Calculated properties

compound & symmetry & theory & V/N [Å³ per atom] \\
\hline
AlGeP & Cm, #8 & LDA & 21 \\